Computed values

[r2SCAN] tetragonal Th2GeN2 (I4/mmm, no. 139) (remark: the magnetic order is undecided): net magnetic moment = 0.0 μB per atom